1. Ti2MnFe3 [P63/mmc], temperature: 1200: PET-OMat CTE anisotropy Δα (max − min over a, b and c) between 300 K and 1200 K, from MD using a universal MLIP 2.9 ppm/°C
2. Sc6RhTe2 [P-62m], temperature: 1200: PET-OMat CTE anisotropy Δα (max − min over a, b and c) between 300 K and 1200 K, from MD using a universal MLIP 15.1 ppm/°C
3. inverse perovskite Sc3InN, temperature: 1200: PET-MAD CTE anisotropy Δα (max − min over a, b and c) between 300 K and 1200 K, from MD using a universal MLIP 0.0 ppm/°C